DFT results

the yttrium manganese telluride Y2MnTe4 (space group Fd-3m) was studied in r²SCAN+rVV10, where its ΔEf equals -1.34 eV atom⁻¹.
Within r2SCAN, the zirconium niobium oxide ZrNb2O5 (space group P63mc) is found to have a magnetic moment of 0.00 μB/atom.
Within r2SCAN, Y3ScP4 (space group R3m) is found to have a ΔEf of -1.61 eV atom⁻¹.
Within HSE06, NaBaBO3 (space group C2/m) is found to have a calculated smallest direct band-gap energy Eg,dir of 5.53 eV.
Within a learned potential, on a structure that the potential relaxed and DFT didn't, the zirconium niobium sulfide ZrNbS (space group P4/nmm) is found to have a V_MLIP (MLIP-relaxed geometry, not DFT-relaxed) of 17.94 Å3/atom, a MLIP formation energy (MLIP-relaxed structure, no DFT relaxation) of -1.151 eV atom⁻¹ and a MLIP energy above competing phases (MLIP-relaxed structure, no DFT relaxation) of 102 meV atom⁻¹.
The (110) surface of fluorite-type barium chloride was studied in r²SCAN+rVV10, where its specific surface energy equals 0.37 J/m².
Sr2NiGa5Si (space group Cmcm) was studied in r2SCAN, where its ΔEf equals -0.47 eV atom⁻¹.
Within GW (G0W0 from r²SCAN), Cs3Na2Al3TiF18 (space group Cm) (start: r²SCAN) is found to have a calculated band gap of 10.15 eV.
Experimentally, FeSb2O4 (P42/mbc) has an ordered moment of 3.8 μB (for Fe, 4.2 K). schafarzikite (FeSb2O4) was studied in r²SCAN+U+rVV10, where its largest site-resolved magnetic moment equals 3.46 μB, its magnetisation μ0M equals 0.00 T and its energy of the lowest non-ferromagnetic order relative to the ferromagnetic state equals -17 meV per magnetic atom.
The (110) surface of cesium copper niobium sulfide Cs2CuNbS4 (space group Imm2) was studied in r2SCAN, where its ionization potential (IP) equals 4.22 eV.
Measurements on Y2Rh3Si5 (Ibam) find a band gap of 0 eV (a metal, no gap). Within PBEsol+DMFT at 600 K with a fixed double counting, paramagnetic, Y2Rh3Si5 (space group C2/c) is found to have a DMFT gap in the paramagnetic phase of 0.0 eV, a m*/m_DFT from DMFT of 1.06, a DMFT Sommerfeld coefficient per mole of formula units of 9.3 mJ/(mol K²), a maximum instantaneous local moment along a single axis (DMFT) of 1.18 μB and a largest dynamically screened local magnetic moment along a single axis in the paramagnetic phase (DMFT) of 0.10 μB.
rock-salt strontium telluride was studied in r2SCAN, where its ΔEf equals -2.04 eV atom⁻¹.
The (110) surface of chalcopyrite Ga2SbAs was studied in r²SCAN+rVV10, where its ionization potential (IP) equals 4.93 eV.
the calcium bismuth zirconium sulfide CaBi2ZrS6 (space group C2/m) was studied in r2SCAN, where its volume per atom equals 26.8 Å3/atom.
Within BEEF-vdW against the same mixture relaxed again, Au2MoS4 (space group C2/m) (compare: mixture) (remark: relaxed again to a c axis 7% longer than its try's) is found to have a formation energy from competing phases (BEEF-vdW) of 44 meV atom⁻¹.
calcium nitride (space group P63/mmc) was studied in DD-RSH-CAM, where its calculated energy by which the lowest direct gap exceeds the band gap with the DD-RSH-CAM functional equals 0.77 eV.
Within r2SCAN, MnNb2N3 (space group P6322) is found to have a largest site-resolved magnetic moment of 3.91 μB, a magnetisation μ0M of 0.00 T, an absolute value of the spin polarization at EF of 43 % and an energy of the lowest non-ferromagnetic order relative to the ferromagnetic state of -103 meV per magnetic atom.
Within r²SCAN+rVV10, the copper vanadium oxide Cu3VO6 (space group P-1) is found to have a magnetic moment of 0.00 μB/atom.
The (010) surface of nickel palladium boride NiPd5B (space group Cm) was studied in r2SCAN, where its specific surface energy equals 1.66 J/m².
Within r²SCAN+rVV10, FeRh3Bi8 intermetallic (space group Cm) is found to have a largest site-resolved magnetic moment of 2.54 μB, a magnetisation μ0M of 0.00 T, an absolute value of the spin polarization at EF of 0.00 % and an energy of the lowest non-ferromagnetic order relative to the ferromagnetic state of -30 meV per magnetic atom.
the nickel iron fluoride Ni2FeF7 (space group P21) was studied in r²SCAN+U, where its calculated smallest direct band-gap energy Eg,dir equals 2.58 eV.
Within r²SCAN, quasi-harmonic to first order, the cobalt nickel boride CoNiB (space group P4/mbm) is found to have an average linear CTE at 300 K (r2SCAN) of 9.9 ppm/K, a mean αL (r²SCAN, 300–1000 K) of 11.4 ppm/K, a r2SCAN Grüneisen parameter γ at 300 K of 1.94 and an isochoric temperature derivative of pressure at 300 K from r2SCAN of 7.80 MPa/K.
AgSc(TeO3)2 (space group P-3m1) was studied in r2SCAN, where its density equals 4.60 g cm⁻³, its energy relative to the most stable decomposition products equals 131 meV atom⁻¹ and its cohesive energy per atom equals 4.41 eV atom⁻¹.
the nickel molybdenum nitride Ni3Mo8N12 (space group P312) was studied in r2SCAN, where its volume per atom equals 10.0 Å3/atom.